DFT results

Task: estimate the HSE06 on r2SCAN geometries result for an O atom (bonded to 2 In and 1 Zn; 2.89 Å from the defect) at an O vacancy holding one H (charge -1; as H on metal; the missing O was bonded to 3 In and 1 Ga; nearest metals In at 1.6 Å, In at 1.8 Å, In at 2.2 Å, Zn at 3.5 Å and Ga at 3.6 Å) in InGaZnO4 (amorphous) (remark: such values missed their lab check; a learned potential made the glass; metals trap two of the electrons, and in HSE06 such forms are almost never as stable as charge +1).
Answer: ¹⁷O quadrupole coupling constant (C_Q) 5.32 MHz

Q: What does r2SCAN+rVV10 give for the etch step (*O)2Si(CH3)2 + HF(g) + NH3(g) → (*O)SiF(CH3)2 + *OH + NH3(g) (HF breaking the Si-O back bond, with NH3 as the proton's relay) on a-SiO2 with Si-CH3 species at an areal density of 4.1 nm⁻² (at the Si that starts bonded to O at 1.64, O at 1.65, C at 1.84 and C at 1.85 Å, whose 1.64 Å bond breaks, 1.45 nm² cell) (remark: one patch of a glass that a learned potential made; one site of one small amorphous model)?
A: The energy of the highest occupied state of the initial slab, referenced to vacuum is -7.25 eV and the lowest unoccupied level of the slab relative to the vacuum level before reaction is -1.11 eV.

Task: estimate the DD-PBE0 result for an O vacancy in amorphous In-Ga oxide (In:Ga = 3:1) (180-atom sample no. 2, Fermi level at the conduction band minimum, against ½O2) (remark: a learned potential made the glass; not checked against measurements).
Answer: E_form (q = +2, most stable site) 1.91 eV and E_form (q = 0, most stable site) 2.48 eV

Q: What does HSE06 on r2SCAN geometries give for a Ga atom (bonded to 4 O at 1.81 to 1.89 Å) (the 2nd highest in coupling of 3 such) in amorphous In-Ga oxide (In:Ga = 1:2) (defect-free, quenched sample 2) (remark: such values missed their lab check; a learned potential made the glass)?
A: The ⁷¹Ga NMR quadrupolar coupling parameter C_Q is -15.9 MHz.

Task: estimate the r2SCAN+rVV10 result for the reaction H(g) + Cl* → HCl(g) (abstraction by a radical) at a surface Ge atom on Cl-terminated Ge(110) (1.36 nm² cell) (remark: includes the strain of a crowded layer).
Answer: ΔE_ZPE of the intrinsic activation barrier (adsorbed state → TS) -0.02 eV, zero-point vibrational energy (ZPVE) correction to the TS energy, relative to the separated reactants 0.01 eV, zero-point correction to E_ads before reaction 0.03 eV and ZPE contribution to the overall reaction energy, with reactants and products both at infinite separation 0.14 eV

Task: estimate the r²SCAN result for an O atom (bonded to 1 In and 3 Zn; 3.17 Å from the defect) at an O vacancy holding one H (charge -1; as H on metal; the missing O was bonded to 2 In and 2 Zn; nearest metals Zn at 2.0 Å, In at 2.1 Å, In at 2.3 Å, Zn at 2.4 Å and Ga at 2.7 Å) in In-Ga-Zn oxide (amorphous, 2:1:2 metal atomic ratio) (remark: not checked against measurements; a learned potential made the glass; it may ionize in a larger cell; metals trap two of the electrons, and in HSE06 such forms are almost never as stable as charge +1; without the cell's charged background, about 0.2 eV higher per unit of positive charge; with the core hole its sign may differ).
Answer: ΔE_B(O 1s, initial state) with respect to the pristine-film O average -0.13 eV and O 1s binding energy shift in the initial-state approximation, relative to the same atom without the defect -0.01 eV

Q: What does r2SCAN+rVV10 give for orthorhombic antipolar ZrO2 (space group No. 61, Pbca) containing indium on 12.5% and tantalum on 12.5% of its cation sites (stress-free, one quasi-random Zr24In4Ta4O64 cell)?
A: The average Bader charge per In atom is 2.03 e, the average Bader charge per Zr atom is 2.69 e, the average Bader charge per Ta atom is 3.04 e and the average Bader charge per O atom is -1.33 e.

Task: estimate the r2SCAN ΔSCF result for a defect pair of a substitutional gallium atom and a substitutional zinc atom (Ga_Si–Zn_Si) in Si (charge -1, atom: Zn with 3 Si at 2.32 Å and 1 Ga at 2.88 Å, part of the defect) (remark: such values missed their lab check, which had only other elements; one k-point can split like atoms by about 0.3 eV).
Answer: Zn 2p XPS chemical shift vs. Zn on the Si site (q = -2) 0.94 eV, initial-state contribution to the Zn 2p core-level shift relative to substitutional Zn on the Si site in charge state -2 0.69 eV and Zn 2p XPS shift due to final-state effects (referenced to zinc substituting for silicon in the -2 charge state) 0.25 eV

Q: What does optB88-vdW//rev-vdW-DF2 give for CH3NH(ads) → CH2NH(ads) + H(ads) on the Cu(111) surface (remark: not checked against measurements)?
A: The energy change of the surface reaction, each species adsorbed on its own is 0.45 eV.

Task: estimate the ωB97M-V//ωB97X-D3(BJ) result for the gas-phase dissociative ionization e⁻ + SiMe2(NMe2)2 → SiMe2(NMe2)⁺ + NMe2 + 2 e⁻ (remark: not checked against measurements).
Answer: thermodynamic threshold (T = 0 K) 9.48 eV

Q: What does RPBE + harmonic transition-state theory on rescaled r2SCAN geometries and vibrations give for an added oxygen atom in amorphous W36Si14N50 (mean over cells, no tunneling) (remark: not checked against measurements; for H in metallic glasses such barriers are mostly above the measured ones; a learned potential made the glass; may be off by several orders of magnitude)?
A: The common logarithm of the diffusion coefficient D (m² s⁻¹) at 25 °C is -63.3, the common logarithm of the diffusion coefficient D (m² s⁻¹) at 100 °C is -51.8 and the common logarithm of the diffusion coefficient D (m² s⁻¹) at 400 °C is -31.6.

Q: What does r2SCAN+rVV10 give for a SrTiO3-based perovskite alloy with 2 La on the Sr sublattice and 2 Al on the Ti sublattice per 8 formula units (one quasi-random cell, stress-free, space group Amm2, pseudocubic axes a ≤ b ≤ c) (remark: this method missed its lab check; functionals disagree on whether it's polar; omits the quantum motion that keeps real SrTiO3 non-polar)?
A: The wavenumber of the soft transverse optical phonon polarised along a is 48 cm-1, the soft-mode frequency along the b axis is 106 cm-1, the soft-mode frequency along the c axis is 106 cm-1, the relative contribution of the soft mode to the lattice dielectric constant along a is 0.92, the fraction of the b-axis ionic permittivity due to the soft mode is 0.23 and the fractional soft-mode contribution to ε_ion along c is 0.23.

Q: What does PBEsol ΔSCF on HSE06 geometries give for a Hf atom (bonded to 7 O at 1.94 to 2.31 Å; 3.8 Å from the defect's centre; 1.4 Å into the orthorhombic Hf0.5Zr0.5O2 from the interface) at interstitial H (charge +1; 1.4 Å into the amorphous SiO2 from the interface) in a stack of orthorhombic Hf0.5Zr0.5O2(100) on amorphous SiO2 (remark: atoms' shifts narrowly missed their lab check; one small model of the interface; the alloy is an ordered stand-in; the frozen core made Hf's shifts 21% too large in test molecules)?
A: The defect-induced shift in the Hf 4f binding energy of the same atom is 0.17 eV, the contribution of initial-state effects to the hafnium 4f XPS shift compared with the same atom without the defect is 0.18 eV and the Hf 4f chemical shift due to final-state effects, relative to the same atom in the defect-free system is -0.01 eV.

Q: What does PBEsol on r2SCAN geometries give for Al_i in amorphous Al2SiO5 (charge 0, mean over cells' lowest sites) (remark: not checked against measurements; a learned potential made the glass)?
A: The solution energy referenced to bulk Al is 0.97 eV and the E_sol (ref. free Al atom) is -2.83 eV.

Task: estimate the r2SCAN+rVV10 result for a C atom (bonded to H, N and C; one of 2 alike) of intact adsorbed pyridine on clean (001) face of HfO2 in the monoclinic phase (coverage 0.95 per nm²) (remark: the surface is metastable, as it has a lower form; a bond of the surface opens).
Answer: d(C–H) 1.09 angstrom, d(C–N) 1.35 angstrom, d_C-C 1.38 angstrom and Δz above the uppermost heavy atom of the adsorbate-free surface 1.4 angstrom

Q: What does r2SCAN on r2SCAN+rVV10 geometries give for a surface O atom (bonded to Ru, and to Si of the adsorbate; 0.9 Å above the adsorbate-free surface's top heavy atom) beside reacted SiI4 (split into ISi (on O and Ru) and 3 × I (on Ru)) on Ru(0001), with a quarter layer of O in hcp hollows (2×2) (coverage 0.99 per nm²) (remark: other products may be lower)?
A: The initial-state Bader charge of O (no core hole) is -1.33 e and the Bader charge on O in the core-hole state, including the charge of the hole is -0.86 e.

Task: estimate the RPBE//r2SCAN+rVV10 result for the reaction CoCp2 → C10H9Co* + H* (by C-H scission; CoCp2 = bis(cyclopentadienyl)cobalt) on clean W(110) (1.13 nm² cell) (remark: not checked against measurements).
Answer: ΔE, separated reactants → adsorbed products -0.94 eV

Task: estimate the TASK result for In3Pd2 (P-3m1, #164) (remark: not checked against measurements).
Answer: S_F, summed over both spins 20.6 Å⁻², v_F (Fermi-surface average) 11.0 ×10⁵ m/s and electronic density of states at the Fermi energy, N(E_F) 0.248 states/(eV atom)

Task: estimate the B3LYP-D4/C-PCM result for the aqueous cleavage of the Si-O bond of Si(CH2SiH3)(OH)2-OSiH3 (a cluster model of a low-k film or a silane's monolayer) by HF2⁻ (3 further explicit waters, etchant at 1 mol/L, associative path) (remark: this method missed its lab check; a lower path may exist).
Answer: Gibbs energy change at 25 °C on going from the structure at the foot of the ωB97M-V barrier to the one at its top 89.8 kJ/mol

Task: estimate the r2SCAN+rVV10 result for MeSH adsorbed on amorphous Si2N2O with 1.7 NH2, 3.4 OH and 3.4 NH per nm² (coverage 0.85 per nm², intact) (remark: one small patch, and a learned potential made the glass; the surface is metastable, as it has a lower form).
Answer: surface distortion energy 0.04 eV, ΔE_def of the adsorbate 0.01 eV, adsorbate-surface interaction energy relative to the deformed fragments -0.60 eV, nonlocal correlation contribution to the adsorption energy (dispersion) -0.21 eV, ΔZPE of adsorption 0.03 eV and harmonic wavenumber of the highest-frequency adsorbate mode 3146 cm-1

Task: estimate the GGA-PBEsol result for a manganese-vacancy complex (Mn_Nb–V_Nb) in Nb (in the lowest form on its migration path).
Answer: on-site magnetic moment of the solute 0.0 Bohr magnetons and defect-induced magnetic moment change ΔM 0.0 Bohr magnetons

Task: estimate the ωB97M-V//ωB97X-D3(BJ) result for gaseous RuF3 (name: ruthenium trifluoride).
Answer: electronic energy of the doublet relative to the quartet 0.37 eV

Q: What does a collision-limit estimate on PBE0-D3(BJ) give for the gas-phase reaction Li(tfac) → Li + tfac (tfac: trifluoroacetylacetonato) (remark: not checked against measurements)?
A: The upper-bound log10 k(p→∞) at 200 °C, with k in s⁻¹ is -36.6, the upper-bound log10 k(p→∞) at 300 °C, with k in s⁻¹ is -27.2 and the upper-bound log10 k(p→∞) at 400 °C, with k in s⁻¹ is -20.6.

Task: estimate the optB88-vdW//rev-vdW-DF2 result for the reaction of adsorbed Ta(NH)Br with adsorbed H to form adsorbed Ta(NH) and HBr on the N-terminated (10-11) surface of ε-TaN (remark: this method puts whole depositions too far uphill).
Answer: energy change of the surface reaction, each species adsorbed on its own 2.92 eV

Task: estimate the HSE result for interstitial S inside the layer in free-standing monolayer WSSe (Janus 2H).
Answer: charge state with the lowest formation energy at midgap E_F 0.00 e, highest stable charge state 1 e and lower end of the range of stable charges 0.00 e

Task: estimate the rev-vdW-DF2//r2SCAN+rVV10 result for atomic N adsorbed on hydroxylated α-Al2O3(0001), with 15.3 bridging OH per nm² (coverage 0.73 per nm²) (remark: not checked against measurements; at best metastable, as a reacted form is lower in r2SCAN+rVV10).
Answer: E_ad (negative values indicate attraction to the surface) -0.12 eV and adsorption energy E_ads, with ½ E(N2) as the adsorbate reference 5.04 eV

Q: What does LAK on r2SCAN geometries give for an O atom (bonded to 3 Ga; 2.64 Å from the defect) at interstitial H (charge +1; as a hydroxyl; nearest metals Ga at 2.4 Å, Ga at 2.6 Å, Ga at 2.6 Å, Ga at 2.8 Å and Ga at 3.4 Å) in amorphous Ga-Zn oxide (Ga:Zn = 5:1) (remark: such values missed their lab check; a learned potential made the glass; includes a lasting rearrangement of the glass)?
A: The ¹⁷O quadrupole coupling constant (C_Q) is 4.78 MHz.

Q: What does HSE06 on r2SCAN geometries give for an O atom (bonded to 2 In and 1 Zn; 2.85 Å from the defect) at an O vacancy holding one H (charge +1; as H on metal; the missing O was bonded to 2 In and 2 Zn; nearest metals In at 2.0 Å, Zn at 2.2 Å, In at 2.3 Å, Zn at 2.6 Å and In at 3.4 Å) in In-Ga-Zn oxide (amorphous, 4:2:3 metal atomic ratio) (remark: such values missed their lab check; a learned potential made the glass)?
A: The ¹⁷O quadrupole coupling constant (C_Q) is 6.20 MHz.

Q: What does r2SCAN+rVV10 give for Ir adatom on free-standing 1L 1H-MoSe2 with a MoSe6 nanopore (one Mo and all six Se bonded to it absent) (where it lands, in a periodic sheet of 74 atoms)?
A: The HOMO level, with the atom-side vacuum level as zero is -5.39 eV and the absolute LUMO level on the vacuum scale, atom side is -5.10 eV.

Q: What does RPBE//rev-vdW-DF2 give for surface-bound COH on silicon-terminated tetragonal MoSi2(112) (remark: the same calculation in rev-vdW-DF2 missed its lab check)?
A: The energy of formation from CH4(g), H2O(g) and H2(g) is 2.44 eV.

Task: estimate the DD-r2SCAN result for Re on Si's site in beta-Si3N4 (P63/m) (in its lowest form at each charge) (remark: not checked against measurements).
Answer: E(0/-1) - E_VBM 4.09 eV, pressure coefficient of ε(0/-1) − E_V 5 meV/GPa and rate of change with pressure of E_C − E_T for the (0/-1) level 9 meV/GPa

Task: estimate the r2SCAN+rVV10 result for a single Co adatom on monolayer WSe2.
Answer: nearest-neighbour distance to Se at the preferred adsorption site 2.21 angstrom, adatom z coordinate at its ground-state site, with the clean surface's topmost atom at z = 0 0.97 angstrom, Bader charge in the most favourable adsorption site 0.34 e and Hirshfeld spin moment (absolute value) of the adsorbed atom at its global-minimum adsorption site 1.19 Bohr magnetons